DFT results

## amorphous indium gallium oxide with an atomic In:Ga ratio of 1:2, O atom (bonded to 3 Ga; 2.59 Å from the defect) at interstitial H (charge +1; as a hydroxyl; nearest metals Ga at 2.3 Å, Ga at 2.7 Å, In at 2.7 Å, Ga at 2.8 Å and Ga at 2.9 Å)
DFT-r2SCAN results
remark: such values missed their lab check; a learned potential made the glass; includes a lasting rearrangement of the glass
quadrupole coupling C_Q of ¹⁷O: 4.27 MHz
field-gradient asymmetry η: 0.07

## amorphous gallium zinc oxide with an atomic Ga:Zn ratio of 2:1, O atom (bonded to 1 Ga and 2 Zn at 1.78 to 1.98 Å), sample 7, generated by quenching, no defect introduced
DFT-r2SCAN results
remark: such values missed their lab check; a learned potential made the glass
quadrupole coupling C_Q of ¹⁷O: 5.21 MHz
field-gradient asymmetry η: 0.31

## amorphous In-Ga-Zn-O (In:Ga:Zn = 3:2:1), O atom (bonded to 3 In and 1 Zn; 3.43 Å from the defect) at interstitial H (charge -1; as a hydroxyl; nearest metals Ga at 2.3 Å, In at 2.5 Å, Ga at 2.5 Å, In at 2.6 Å and In at 2.9 Å)
HSE06 on r2SCAN geometries results
remark: such values missed their lab check; a learned potential made the glass; metals trap two of the electrons, and in HSE06 such forms are almost never as stable as charge +1; includes a lasting rearrangement of the glass
quadrupole coupling C_Q of ¹⁷O: 3.08 MHz

## amorphous In-Ga-Zn-O (In:Ga:Zn = 3:1:1), O atom (bonded to 3 In and 1 Zn; 3.36 Å from the defect) at an O vacancy (charge +2; the missing O was bonded to 2 In and 1 Ga; nearest metals Ga at 2.1 Å, In at 2.2 Å, In at 2.3 Å, In at 3.1 Å and Zn at 3.4 Å)
HSE06 on r2SCAN geometries results
remark: such values missed their lab check; a learned potential made the glass; the sign means little, as η is near 1
quadrupole coupling C_Q of ¹⁷O: -3.29 MHz

## amorphous In-Ga-Zn-O (In:Ga:Zn = 2:1:1), O atom (bonded to 3 Ga; 3.30 Å from the defect) at an O vacancy with one H 3.1 Å away (charge -1; as H on metal; the missing O was bonded to 1 Ga and 2 Zn; the metals nearest to the vacant site are Zn at 1.6 Å, Ga at 1.6 Å, Zn at 2.2 Å, Zn at 2.6 Å and In at 3.3 Å)
LAK on r2SCAN geometries results
remark: such values missed their lab check; a learned potential made the glass; the structure isn't a minimum in HSE06; it may ionize in a larger cell; metals trap two of the electrons, and in HSE06 such forms are almost never as stable as charge +1
quadrupole coupling C_Q of ¹⁷O: 4.01 MHz

## amorphous indium gallium oxide with an atomic In:Ga ratio of 1:1, O atom (bonded to 1 In and 2 Ga; 2.62 Å from the defect) at interstitial H (charge +1; as a hydroxyl; nearest metals Ga at 2.4 Å, Ga at 2.5 Å, In at 2.6 Å, In at 2.6 Å and In at 2.7 Å)
LAK on r2SCAN geometries results
remark: such values missed their lab check; a learned potential made the glass
quadrupole coupling C_Q of ¹⁷O: 5.82 MHz

## amorphous indium zinc oxide with an atomic In:Zn ratio of 5:1, O atom (bonded to 3 In at 2.07 to 2.11 Å), sample 6, generated by quenching, no defect introduced
DFT-r2SCAN results
remark: such values missed their lab check; a learned potential made the glass
quadrupole coupling C_Q of ¹⁷O: 5.97 MHz
field-gradient asymmetry η: 0.39

## amorphous In-Ga-Zn-O (In:Ga:Zn = 10:1:1), O atom (neighbours Ga at 1.85 Å (which has 4 O), Zn at 2.07 Å (5 O), In at 2.12 Å (4 O); 3.01 Å from the defect) at an O vacancy (charge 0; the missing O was bonded to 3 In and 1 Ga; nearest metals Ga at 1.7 Å, In at 1.9 Å, In at 2.4 Å, In at 2.9 Å and In at 3.5 Å)
DFT-r2SCAN results
remark: such values missed their lab check; a learned potential made the glass
quadrupole coupling C_Q of ¹⁷O: -3.97 MHz
field-gradient asymmetry η: 0.87

## amorphous In-Ga-Zn-O (In:Ga:Zn = 1:1:2), O atom (bonded to 1 In and 3 Zn; 3.99 Å from the defect) at interstitial H (charge -1; as a hydroxyl; nearest metals Zn at 2.4 Å, Zn at 2.4 Å, Zn at 2.5 Å, Zn at 2.8 Å and In at 2.9 Å)
DFT-r2SCAN results
remark: such values missed their lab check; a learned potential made the glass; it may ionize in a larger cell; metals trap two of the electrons, and in HSE06 such forms are almost never as stable as charge +1; includes a lasting rearrangement of the glass
quadrupole coupling C_Q of ¹⁷O: 2.93 MHz
field-gradient asymmetry η: 0.81

## amorphous In-Ga-Zn-O (In:Ga:Zn = 1:3:6), O atom (bonded to 1 In, 1 Ga and 2 Zn at 1.83 to 2.53 Å), sample 5, generated by quenching, no defect introduced
HSE06 on r2SCAN geometries results
remark: such values missed their lab check; a learned potential made the glass
quadrupole coupling C_Q of ¹⁷O: 5.06 MHz

## amorphous In-Ga-Zn-O (In:Ga:Zn = 2:1:3), O atom (bonded to 1 In and 3 Zn; 2.76 Å from the defect) at two interstitial H from a split H2 (charge 0; as one H on metal and a hydroxyl; the metals nearest to either H are Zn at 1.7 Å, Zn at 1.8 Å, Zn at 2.2 Å, In at 2.6 Å and In at 2.8 Å)
DFT-r2SCAN results
remark: such values missed their lab check; a learned potential made the glass
quadrupole coupling C_Q of ¹⁷O: -2.05 MHz
field-gradient asymmetry η: 0.38

## amorphous InGaZnO4 (cooled at 3 K/ps), O atom (bonded to 2 Ga and 1 Zn; 3.85 Å from the defect) at interstitial H (charge -1; as a hydroxyl; nearest metals Ga at 2.4 Å, Zn at 2.4 Å, In at 2.5 Å, In at 2.8 Å and Ga at 3.3 Å)
HSE06 on r2SCAN geometries results
remark: such values missed their lab check; a learned potential made the glass; it may ionize in a larger cell; metals trap two of the electrons, and in HSE06 such forms are almost never as stable as charge +1; includes a lasting rearrangement of the glass; the sign means little, as η is near 1
quadrupole coupling C_Q of ¹⁷O: -5.55 MHz

## amorphous In-Zn oxide (In:Zn = 1:2), O atom (bonded to 2 In and 2 Zn; 3.26 Å from the defect) at an O vacancy holding two H (charge 0; as two H on metals; the missing O was bonded to 2 In and 1 Zn; nearest metals Zn at 1.8 Å, In at 1.9 Å, In at 2.4 Å, In at 3.1 Å and Zn at 3.6 Å)
LAK on r2SCAN geometries results
remark: such values missed their lab check; a learned potential made the glass
quadrupole coupling C_Q of ¹⁷O: 1.23 MHz

## amorphous indium zinc oxide with an atomic In:Zn ratio of 1:1, O atom (bonded to 2 In and 2 Zn; 3.61 Å from the defect) at an O vacancy holding two H (charge +2; as one H on metal and a hydroxyl; the missing O was bonded to 3 In and 1 Zn; nearest metals Zn at 1.8 Å, In at 2.2 Å, In at 2.3 Å, In at 2.8 Å and In at 3.0 Å)
DFT-r2SCAN results
remark: such values missed their lab check; a learned potential made the glass
quadrupole coupling C_Q of ¹⁷O: 1.78 MHz
field-gradient asymmetry η: 0.77

## amorphous In-Ga oxide (In:Ga = 3:1), O atom (bonded to 1 In and 3 Ga; 3.23 Å from the defect) at interstitial H (charge +1; as a hydroxyl; nearest metals In at 2.6 Å, Ga at 2.6 Å, Ga at 2.7 Å, In at 2.9 Å and In at 2.9 Å)
LAK on r2SCAN geometries results
remark: such values missed their lab check; a learned potential made the glass; the sign means little, as η is near 1
quadrupole coupling C_Q of ¹⁷O: -2.04 MHz

## amorphous In-Ga-Zn-O (In:Ga:Zn = 2:1:2), O atom (bonded to 2 In, 1 Ga and 1 Zn; 2.64 Å from the defect) at an O vacancy (charge 0; the missing O was bonded to 2 In and 2 Ga; nearest metals In at 1.9 Å, Ga at 2.1 Å, Ga at 2.2 Å, In at 2.4 Å and Zn at 2.9 Å)
DFT-r2SCAN results
remark: such values missed their lab check; a learned potential made the glass; it may ionize in a larger cell; the sign means little, as η is near 1
quadrupole coupling C_Q of ¹⁷O: 1.99 MHz
field-gradient asymmetry η: 0.90

## amorphous gallium zinc oxide with an atomic Ga:Zn ratio of 1:5, O atom (bonded to 4 Zn; 3.17 Å from the defect) at an O vacancy (charge 0; the missing O was bonded to 1 Ga and 3 Zn; nearest metals Ga at 1.4 Å, Zn at 1.7 Å, Zn at 2.0 Å, Zn at 2.3 Å and Zn at 3.4 Å)
DFT-r2SCAN results
remark: such values missed their lab check; a learned potential made the glass
quadrupole coupling C_Q of ¹⁷O: 2.47 MHz
field-gradient asymmetry η: 0.65

## amorphous In-Ga-Zn-O (In:Ga:Zn = 1:4:1), O atom (bonded to 1 In and 3 Ga; to 1 In and 2 Ga without the defect; 2.65 Å from the defect) at an O vacancy holding two H (charge 0; as two H on metals; the missing O was bonded to 2 Ga and 1 Zn; nearest metals Ga at 1.8 Å, Ga at 2.4 Å, Zn at 2.6 Å, Ga at 3.0 Å and Ga at 3.6 Å)
HSE06 on r2SCAN geometries results
remark: such values missed their lab check; a learned potential made the glass; includes a lasting rearrangement of the glass
quadrupole coupling C_Q of ¹⁷O: -1.69 MHz

## amorphous gallium zinc oxide with an atomic Ga:Zn ratio of 1:2, O atom (bonded to 1 Ga and 2 Zn; 3.61 Å from the defect) at an O vacancy holding two H (charge +2; as one H on metal and a hydroxyl; the missing O was bonded to 4 Zn; nearest metals Zn at 1.8 Å, Zn at 1.9 Å, Zn at 2.1 Å, Zn at 2.4 Å and Zn at 3.4 Å)
DFT-r2SCAN results
remark: such values missed their lab check; a learned potential made the glass
quadrupole coupling C_Q of ¹⁷O: 4.60 MHz
field-gradient asymmetry η: 0.60

## amorphous In-Ga-Zn-O (In:Ga:Zn = 1:3:2), O atom (bonded to 1 In, 1 Ga and 1 Zn; 3.19 Å from the defect) at an O vacancy holding one H (charge -1; as H on metal; the missing O was bonded to 2 In, 1 Ga and 1 Zn; nearest metals Ga at 2.1 Å, In at 2.2 Å, Zn at 2.2 Å, In at 2.4 Å and Zn at 3.2 Å)
LAK on r2SCAN geometries results
remark: such values missed their lab check; a learned potential made the glass; it may ionize in a larger cell; metals trap two of the electrons, and in HSE06 such forms are almost never as stable as charge +1
quadrupole coupling C_Q of ¹⁷O: 3.78 MHz

## amorphous indium zinc oxide with an atomic In:Zn ratio of 1:5, O atom (bonded to 1 In and 3 Zn at 1.99 to 2.12 Å), sample 3, generated by quenching, no defect introduced
DFT-r2SCAN results
remark: such values missed their lab check; a learned potential made the glass
quadrupole coupling C_Q of ¹⁷O: 2.27 MHz
field-gradient asymmetry η: 0.56

## amorphous indium gallium oxide with an atomic In:Ga ratio of 2:1, O atom (bonded to 2 In and 1 Ga; 3.87 Å from the defect) at an O vacancy holding one H (charge -1; as H on metal; the missing O was bonded to 2 In and 2 Ga; nearest metals In at 1.9 Å, Ga at 2.1 Å, In at 2.2 Å, Ga at 2.3 Å and Ga at 3.4 Å)
LAK on r2SCAN geometries results
remark: such values missed their lab check; a learned potential made the glass; it may ionize in a larger cell; metals trap two of the electrons, and in HSE06 such forms are almost never as stable as charge +1; includes a lasting rearrangement of the glass
quadrupole coupling C_Q of ¹⁷O: 1.92 MHz

## amorphous In-Ga-Zn-O (In:Ga:Zn = 2:3:1), O atom (neighbours Ga at 1.82 Å (which has 4 O), In at 2.05 Å (5 O), In at 2.15 Å (6 O); 1.91 Å from the defect) at an O vacancy (charge +2; the missing O was bonded to 2 In, 1 Ga and 1 Zn; nearest metals In at 2.3 Å, In at 2.6 Å, Zn at 2.7 Å, Ga at 2.7 Å and In at 3.4 Å)
HSE06 on r2SCAN geometries results
remark: such values missed their lab check; a learned potential made the glass
quadrupole coupling C_Q of ¹⁷O: 6.11 MHz
field-gradient asymmetry η: 0.32

## amorphous In-Zn oxide (In:Zn = 2:1), O atom (bonded to 4 In; 2.44 Å from the defect) at an O vacancy holding one H (charge +1; as H on metal; the missing O was bonded to 3 In and 1 Zn; nearest metals In at 2.1 Å, Zn at 2.4 Å, In at 2.6 Å, In at 2.7 Å and In at 3.0 Å)
LAK on r2SCAN geometries results
remark: such values missed their lab check; a learned potential made the glass; includes a lasting rearrangement of the glass
quadrupole coupling C_Q of ¹⁷O: -1.12 MHz